near-interface Si dangling bond (back bonds: 2 Si, 1 O) in a HfO₂/SiO₂/Si(001) stack, 0.6 Å into the Si from interface 1, the upper (001) face of Si against SiO2, total charge 0, reaction: Si• + HF → Si-F + H by r2SCAN+rVV10 (remark: one path at one site in one model; the released atom ends up bonded, not free; not checked against measurements) -> relative energy of the initial state (zero: separated neutral dangling bond and HF gas molecule) -1.15 eV, saddle-point energy relative to the neutral dangling bond and HF at infinite separation 0.56 eV, energy change from the isolated neutral dangling bond and gaseous HF to the final state -1.13 eV, reaction energy at infinite separation of reactants and products -0.21 eV
RuAl (space group Pm-3m), under a constant hydrostatic tension of 2 GPa, in tension along [100], other stresses relaxed, stress and strain counted from the hydrostatic state by RPBE -> true stress at 15% elongation 20.6 GPa, true stress at 16.2% elongation 20.5 GPa, true stress at 17.5% elongation 19.5 GPa